Calculated properties

[DFT (PBEsol)] Sc2Cu2Sn (101) surface (space group P4/mbm), 6.2 Å thick film: density of states within about 0.2 eV of the Fermi energy = 0.729 states/eV per atom
[DFT-LDA] wurtz-stannite copper zinc silicon sulfide: calculated band gap = 1.24 eV; vs measured: band gap 3.04 eV (orthorhombic, wurtzite-derived)
[HSEsol+SOC] PbAl2TiO6 (001) surface (space group C2/c), 5.5 Å thick film (remark: doubtful: it includes the strain energy of another functional's geometry): surface formation energy = 0.83 J m-2
[DFT (PBEsol)] Ca2LuSbO6 (11-20) surface (space group R-3), 5.7 Å thick film: surface formation energy = 1.21 J m-2
[DFT (PBEsol)] Ce2Fe2O3S2 (100) surface (space group I4/mmm), 7.8 Å thick film: work function φ = 3.43 eV
[HSE06 hybrid DFT] BeCu2I4 (101) surface (space group I-42m), 15.8 Å thick film: VBM depth below vacuum = 6.23 eV
[r2SCAN meta-GGA] BaRuPtO6 (11-20) surface (space group P312), 5.3 Å thick film: highest spin magnetic moment among all atomic sites = 0.823 μB
[N12] NbVCo2 (space group P4/mmm): net magnetization = 0.07 μB/atom
[HSE06 hybrid DFT] Hg2ZnSTe2 (space group P3m1), Cu substituting for Hg (next to 4 Te), 1 in 8 (remark: doubtful: the k-mesh, or the interpolation on it, may be too coarse): net spin magnetisation per cell = 0.000 μB, highest spin magnetic moment among all atomic sites = 0.000 μB
[r2SCAN+SOC] NbVIr6 (space group P-6m2): V/N = 14.3 Å³ per atom
[BLYP] HfMnAu4 (101) surface (space group P4/mmm), 9.6 Å thick film: density of states within about 0.2 eV of the Fermi energy = 0.600 states/eV per atom, spin polarisation near the Fermi level = -19.41 %, highest spin magnetic moment among all atomic sites = 3.990 μB
[HSE06 hybrid DFT] Ag2CdSiS4 (space group I-42m): heat of formation = -0.57 eV atom⁻¹
[BEEF-vdW] Nb3W3Mo (space group Cm): density of states within about 0.4 eV of the Fermi energy = 0.631 states/eV per atom
[r2SCAN meta-GGA] ZrV2N4 (space group Cmcm): density of states within about 0.4 eV of the Fermi energy = 0.531 states/eV per atom
[PBEsol+SOC] MoO3-II (space group P21/m), Bi substituting for Mo, 12.5% Bi: net spin magnetisation per cell = 1 μB, maximum absolute local orbital moment = 0.008 μB
[r2SCAN meta-GGA] ordered GeS0.4Se0.4Te0.2 (space group R3m), Se_S^× center (site 1 of 2), 40 atoms per supercell: calculated maximum gap around the Fermi energy = 0.309 eV, calculated energy separation between the highest filled and lowest empty states = 0.309 eV